1. Ni2GaAs (nickel gallium arsenide) (space group Pmc2_1), +2% (001) biaxial strain, out-of-plane dimension fixed: RPBE density of states within about 0.2 eV of the Fermi level 0.381 states/eV per atom
2. ordered MgS0.25Se0.75 (space group Cm): PBE+D3 (remark: doubtful: it includes the strain energy of another functional's geometry) formation energy -1.34 eV per atom
3. V3Mo2B (vanadium molybdenum boride) (space group P4_132): PBE largest spin moment on one atom 0.000 μB
4. Cs4Au6S5 (cesium gold sulfide) (space group P31m), +4.5% (0001) biaxial strain, out-of-plane dimension fixed: PBEsol hole mass (harmonic mean over directions) 2.729 m_e, energy relative to the unstrained cell 9.622 meV/atom, mean in-plane stress, positive in tension 0.968 GPa
5. In4Te2SeS, two-dimensional structure, uniaxially strained by -1.5% along a shortest lattice vector: HSE06@PBE (remark: doubtful) electron affinity 4.03 eV
6. Ni2CrGa3O8 (nickel chromium gallium oxide) (space group P1): PBE+U net magnetic moment 0.00 μB per atom
7. CoFe (space group Pm-3m): PBE density of states within about 0.2 eV of the Fermi level 0.673 states/eV per atom, spin polarisation near the Fermi level -59.38 %, largest spin moment on one atom 2.736 μB [lab value: ordered moment = 2.9 μB (for Fe)]
8. rutile vanadium(IV) oxide, uniaxial strain ε = -1% along [100]: LDA net magnetic moment 0.29 μB per atom
9. Sn2Ge2Se3Te (space group P4/mmm): r²SCAN lattice constant a 5.907 Å, lattice constant c 5.963 Å, density 5.963 g/cm³, mean distance to the nearest neighbour 2.954 Å
10. YCd4PO4 (space group P4/mmm): PBE bulk modulus 87 GPa
11. intermetallic RhRu2Ag (space group P3m1): PW91 formation energy 0.15 eV per atom
12. Sr2TiMnO6 (strontium titanium manganese oxide) (space group P4/mmm), (001) in-plane biaxial strain of -1.6%: PBEsol (remark: not the ground state; doubtful) density of states within about 0.2 eV of the Fermi level 0.066 states/eV per atom, spin polarisation near the Fermi level 98.83 %
13. BaSrMgReO6 (space group F-43m): PET-OMat-S (machine-learned potential) volume 13.2 Å³ per atom
14. Zr2As3PS12 (space group Pm), +0.75% shear strain between [001] and [010]: PBE hole mass (harmonic mean over directions) 0.900 m_e, energy relative to the unstrained cell 0.027 meV/atom, shear stress 0.042 GPa
15. Ge4N4OS (space group Cm): r²SCAN mean electron effective mass 0.29 electron masses
16. Si5C3 (space group P-43m), lattice fixed to that of Ge5C3: PBEsol calculated band gap 0.00 eV
17. rhombohedral caesium germanium bromide: WC calculated smallest direct gap 1.486 eV
18. NaCuVO4 (space group Cmcm): PBEsol formation energy -1.71 eV per atom
19. ZrWN2 (zirconium tungsten nitride) (space group P-6m2), uniaxial strain ε = +1% along [0001]: PBE lattice constant a 2.964 Å, lattice constant c 5.841 Å, density 11.33 g/cm³, mean distance to the nearest neighbour 2.198 Å, shortest distance from W to its first shell of neighbours 2.143 Å, longest distance from W to its first shell of neighbours 2.143 Å
20. Sc3NiSi3 (scandium nickel silicide) (space group C2/m), (001) in-plane biaxial strain of -3%: PBE density of states within about 0.4 eV of the Fermi level 0.583 states/eV per atom
21. Pb4C3Ge (space group Amm2): SCAN density of states within about 0.2 eV of the Fermi level 0.183 states/eV per atom
22. Mg2CdZnO4 (space group Pm), +1.12% shear strain between [001] and [010]: PBEsol energy relative to the unstrained cell 0.153 meV/atom, shear stress 0.337 GPa
23. W2CSi (space group R-3m): PBE density of states within about 0.2 eV of the Fermi level 0.557 states/eV per atom, mean Fermi velocity 4.988 10⁵ m/s
24. YLuO3 (yttrium lutetium oxide) (space group P3m1): PBE hole mass (harmonic mean over directions) 0.892 m_e
25. BiGaS2Te (space group Imm2): r2SCAN0 calculated band gap 2.50 eV
26. ordered Sn0.2Si0.3Ge0.5 (space group I-4m2): PET-MAD-S 1.6 (machine-learned potential) formation energy 0.06 eV per atom
27. In2PAs (space group R3m): HSEsol calculated band gap 0.46 eV
28. GeSi5N8 (space group I-4), +3% biaxial strain in the (100) plane: PBEsol (remark: without LO-TO splitting) highest zone-center phonon frequency 903 cm⁻¹
29. intermetallic Ni2CoSn (space group F-43m): MACE-MPA-0 (machine-learned potential) (remark: not the ground state) lowest optical phonon at the zone centre (negative if imaginary) 143.1 cm⁻¹
30. La4FeCuO8 (lanthanum iron copper oxide) (space group Cmmm), (010) in-plane biaxial strain of +1.6%: PBE largest spin moment on one atom 2.852 μB
31. 2H-tungsten disulphide, (0001) in-plane biaxial strain of +1.5%: GW (G0W0 from PBE) calculated band gap 1.34 eV [lab value: unstrained WS2 (2H, P63/mmc): band gap = 1.35 eV (bulk)]
32. Hf5CN4 (space group R-3m): SevenNet-0 (machine-learned potential) elastic constant C44 122.8 GPa, Poisson's ratio (Hill average) 0.328, longitudinal speed of sound in a polycrystal 5.493 km/s, transverse speed of sound in a polycrystal 2.779 km/s, elastic Debye temperature 406.8 K